Calculated properties

* GaF₃(01-12) with one added GaF₃ unit, reaction Ga(NMe2)2* + F* + Ga(NMe2)3(g) → Ga(NMe2)3* + GaF(NMe2)2(g) at the added Ga atom (originally bonded to 6 F), lateral cell area of 2.01 nm²: r2SCAN+rVV10 (remark: not checked against measurements; a state may be metastable) reaction energy for uptake of the ligand 0.22 eV
* ZrF₄ (β polymorph), (100) surface, reaction Zr(tfac)* + F* + Htfac(g) → Zr(tfac)2* + HF(g) (tfac = trifluoroacetylacetonate) at a top Zr atom (originally bonded to 6 F), lateral cell area of 1.54 nm²: HSE06-D3(BJ)//r2SCAN+rVV10 (remark: not checked against measurements; a state may be metastable; crowded by its periodic images) reaction energy for uptake of the ligand -0.04 eV
* CdF₂ (111), reaction Cd(CO)* + CO(g) → Cd(CO)2* at a top Cd atom (originally bonded to 7 F), lateral cell area of 1.50 nm²: HSE06-D3(BJ)//r2SCAN+rVV10 (remark: not checked against measurements; a state may be metastable) reaction energy for uptake of the ligand 1.85 eV
* m-ZrO₂(-111) fluorinated to 18.0 F per nm², reaction Zr* + F* + Hacac(g) → Zr(acac)* + HF(g) at a top Zr atom (originally bonded to 6 F; already out on the surface, 6.4 Å from its lattice site), rebuilt surface geometry, in-plane cell area 1.33 nm²: HSE06-D3(BJ)//r2SCAN+rVV10 (remark: not checked against measurements; includes a rearrangement of the surface; the surface has many rebuilt forms, and lower ones may exist; the surface is metastable, as it has a lower form) reaction energy for uptake of the ligand -1.02 eV
* AlN(0001) with 0.75 ML F (relative to top-layer Al), reaction Al* + F* + CH3OH(g) → Al(OCH3)* + HF(g) at a top Al atom (originally bonded to 3 N and 3 F), lateral cell area of 1.33 nm²: ωB97M-V//r2SCAN+rVV10 (remark: not checked against measurements; the polar slab has an unscreened field) reaction energy for uptake of the ligand -0.11 eV
* amorphous HfOF2, reaction Hf* + F* + H2(g) → HfH* + HF(g) at a top Hf atom (originally bonded to 6 F), 1.39 nm² cell: ωB97M-V//r2SCAN+rVV10 (remark: not checked against measurements; one site of one small amorphous model) reaction energy for uptake of the ligand 2.16 eV
* MgF₂ (110), reaction Mg* + F* + Hdmae(g) → Mg(dmae)* + HF(g) (dmae = 2-dimethylaminoethoxide) at a top Mg atom (originally bonded to 5 F), lateral cell area of 1.58 nm²: RPBE//r2SCAN+rVV10 (remark: not checked against measurements) reaction energy for uptake of the ligand 0.54 eV
* LiF (100), reaction Li* + F* + H2O(g) → Li(OH)* + HF(g) at a top Li atom (originally bonded to 5 F), lateral cell area of 1.18 nm²: ωB97M-V//r2SCAN+rVV10 (remark: not checked against measurements) reaction energy for uptake of the ligand 0.97 eV
* SrF₂ (111), reaction Sr* + NH3(g) → Sr(NH3)* at a top Sr atom (originally bonded to 7 F), lateral cell area of 1.29 nm²: RPBE//r2SCAN+rVV10 (remark: not checked against measurements) reaction energy for uptake of the ligand -0.28 eV
* bare rutile TiO2(110), reaction Ti(dmae)* + Hdmae(g) → Ti(dmae)2* + H* (on O) (dmae = 2-dimethylaminoethoxide) at a top Ti atom (originally bonded to 5 O), 1.15 nm² cell: HSE06-D3(BJ)//r2SCAN+rVV10 (remark: not checked against measurements; a state may be metastable; crowded by its periodic images; sensitive to the slab's thickness) reaction energy for uptake of the ligand -0.34 eV
* fluorinated α-Al₂O₃(0001) with 10.2×10¹⁴ F/cm², reaction Al(NH2)2* + F* + NH3(g) → Al(NH2)3* + HF(g) at a top Al atom (originally bonded to 3 F and 3 O), rebuilt surface geometry, in-plane cell area 1.37 nm²: RPBE//r2SCAN+rVV10 (remark: not checked against measurements; the surface has many rebuilt forms, and lower ones may exist) reaction energy for uptake of the ligand 0.95 eV
* rutile-structured SnO₂(110) after surface fluorination to 9.3 F/nm², reaction Sn* + F* + Htfac(g) → Sn(tfac)* + HF(g) (tfac = trifluoroacetylacetonate) at a top Sn atom (originally bonded to 5 O and 1 F), lateral cell area of 1.29 nm²: r2SCAN+rVV10 (remark: not checked against measurements; sensitive to the slab's thickness) reaction energy for uptake of the ligand 0.19 eV